First-principles data

Calculations on Ni on Au's site at the 1/2⟨110⟩ 60° dislocation in Au (Fm-3m) (Burgers vector 1/2⟨110⟩, line along ⟨110⟩, glide plane (111), one defect per 8.7 Å of line) with RPBE on PBEsol geometries (remark: the same calculation in r2SCAN missed its lab check in other metals) yield a defect–dislocation binding energy, positive for attraction of 0.10 eV. With r2SCAN ΔSCF on r2SCAN+rVV10 geometries, we obtain for an O atom (bonded to H and C, and to Zn of the surface; donating an H bond to O) of intact adsorbed hexafluoroacetylacetone (enol) on hydroxylated wurtzite ZnO(0001) (5.6 bridging OH/nm²) (at a coverage of 0.92/nm²) (remark: not checked against measurements; the slab has an unscreened polarization field; a bond of the surface opens) an O 1s core-level shift (CLS) vs. O bonded to H and C in gas-phase Hhfac of -4.45 eV, an initial-state part of the O 1s shift (relative to O bonded to H and C in gaseous Hhfac) of -2.82 eV and a final-state (screening) part of the O 1s shift (relative to O bonded to H and C in gaseous Hhfac) of -1.63 eV. Calculations on an isolated Pb adatom on the bare AlN(10-10) surface with transition-state theory on HSE06//r2SCAN+rVV10 with r2SCAN+rVV10's prefactor (remark: the same calculation in r2SCAN+rVV10 missed its lab check on barriers; assumes that the spin changes freely along the path) yield a single-path hopping rate in the second most favourable direction at 25 °C of 2.3e-07 s⁻¹, a single-path hopping rate in the second most favourable direction at 100 °C of 0.0018 s⁻¹, a single-path hopping rate in the second most favourable direction at 250 °C of 47 s⁻¹ and a single-path hopping rate in the second most favourable direction at 400 °C of 13000 s⁻¹. Calculations on SiH2I2* on Si-terminated CoSi2(111) precovered by CO* at 3.6 nm⁻² (supercell area of 1.12 nm²) with rev-vdW-DF2 yield a net QTAIM charge on the adsorbate of 0.09 e, a ΔΦ_ads of -0.49 eV and a highest adsorbate normal-mode frequency (harmonic approximation) of 2194 cm^-1.